Calculations on Ni3AgCu2Au2 [R3m] with WC yield a density of states within about 0.2 eV of the Fermi level of 0.873 states/eV per atom. Calculations on InAu2Sb [P4/mmm] with AM05 yield a density of states within about 0.2 eV of the Fermi level of 0.405 states/eV per atom and a mean Fermi velocity of 10.48 10⁵ m/s. Calculations on Pd2CuSn [P4/mmm] (at 6 GPa) with LDA yield a density of states within about 0.2 eV of the Fermi level of 0.386 states/eV per atom and a mean Fermi velocity of 6.992 10⁵ m/s. With PBEsol, we obtain for TaV2C2 [R-3m] (+0.8% biaxial strain in the (11-20) plane) a density of states within about 0.2 eV of the Fermi level of 0.545 states/eV per atom, an energy relative to the unstrained cell of 2.036 meV/atom and a mean in-plane stress, positive in tension of 4.245 GPa. With LDA, we obtain for VCoGe [P4/nmm] a density of states within about 0.2 eV of the Fermi level of 0.489 states/eV per atom. With vdW-DF, we obtain for TiPt2S2Se4 [P3m1] a density of states within about 0.2 eV of the Fermi level of 0.213 states/eV per atom. Calculations on CrZr2NbN4 [C2/m] with OFR2 yield a density of states within about 0.2 eV of the Fermi level of 0.403 states/eV per atom, a spin polarisation near the Fermi level of 10.36 % and a largest spin moment on one atom of 2.378 μB. Calculations on Ti5Se4 [I4/m] with r2SCAN yield a density of states within about 0.2 eV of the Fermi level of 0.722 states/eV per atom. With HSE12s, we obtain for Cu4NiSn [C2] (on the lattice of Cu4AuSn) a density of states within about 0.2 eV of the Fermi level of 0.228 states/eV per atom. With optB88-vdW, we obtain for BaIrRh2In4 [R-3m] (+3% isotropic strain within the (11-20) plane) a density of states within about 0.2 eV of the Fermi level of 0.550 states/eV per atom. Calculations on AlB2 (aluminum diboride) [P6/mmm] (uniaxially strained by +2% along [1-100], zero transverse strain) with r2SCAN+D3(BJ)-ATM yield a density of states within about 0.2 eV of the Fermi level of 0.115 states/eV per atom, an energy relative to the unstrained cell of 6.325 meV/atom and a uniaxial stress, positive in tension of 11.68 GPa. Calculations on Zr3NiO [Cmcm] (+1.5% isotropic strain within the (010) plane) with PBEsol (remark: doubtful: the average over energy may be far from the value at the Fermi level itself, and can even change the other way) yield a density of states within about 0.2 eV of the Fermi level of 0.676 states/eV per atom. Calculations on Ti (titanium) [R-3m] (-0.8% [1-100] uniaxial strain) with TM yield a density of states within about 0.2 eV of the Fermi level of 1.183 states/eV per atom and a mean Fermi velocity of 2.756 10⁵ m/s. Calculations on B2 NiTi [Pm-3m] (at 4 GPa) with PBEsol yield a density of states within about 0.2 eV of the Fermi level of 1.331 states/eV per atom and a mean Fermi velocity of 3.542 10⁵ m/s. Calculations on CeGaO3 [Pm-3m] with PBEsol+D3 yield a density of states within about 0.2 eV of the Fermi level of 2.368 states/eV per atom, a spin polarisation near the Fermi level of 99.98 % and a largest spin moment on one atom of 0.939 μB. With LDA, we obtain for BaIrPtSe6 [P312] a density of states within about 0.2 eV of the Fermi level of 0.826 states/eV per atom. Calculations on TaNbMo2 [Pmmm] (-3% biaxial strain in the (010) plane) with SOGGA yield a density of states within about 0.2 eV of the Fermi level of 0.623 states/eV per atom, a mean Fermi velocity of 7.301 10⁵ m/s, an energy relative to the unstrained cell of 34.70 meV/atom and a mean in-plane stress, positive in tension of -11.60 GPa. With r2SCAN, we obtain for Nb3Mo2Cu [P4/mmm] a density of states within about 0.2 eV of the Fermi level of 0.843 states/eV per atom, a shear modulus (Hill average) of 57.30 GPa, a Young's modulus (Hill average) of 157.0 GPa, an elastic constant C11 of 332.6 GPa, an elastic constant C12 of 161.9 GPa and an elastic constant C13 of 131.9 GPa. With PBEsol+SOC, we obtain for CeCo3B2 [P6/mmm] a density of states within about 0.2 eV of the Fermi level of 0.561 states/eV per atom. With r2SCAN, we obtain for Ag2Te2S [C2/m] a density of states within about 0.2 eV of the Fermi level of 0.430 states/eV per atom. With PBEsol, we obtain for TiMo4 [C2/m] (+2% biaxial strain in the (010) plane) a density of states within about 0.2 eV of the Fermi level of 0.616 states/eV per atom, an energy relative to the unstrained cell of 12.76 meV/atom and a mean in-plane stress, positive in tension of 6.754 GPa. Calculations on MgPd3Cu2 [P-3m1] (+3% isotropic strain within the (10-10) plane) with PBEsol (remark: doubtful: the k-mesh, or the interpolation on it, may be too coarse) yield a density of states within about 0.2 eV of the Fermi level of 0.227 states/eV per atom. Calculations on Pd4Al [I4/m] (with the lattice vectors of Ni4Al) with AM05 yield a density of states within about 0.2 eV of the Fermi level of 0.475 states/eV per atom. With PBEsol, we obtain for CuMoF6 [R-3] a density of states within about 0.2 eV of the Fermi level of 0.747 states/eV per atom and a spin polarisation near the Fermi level of 100 %.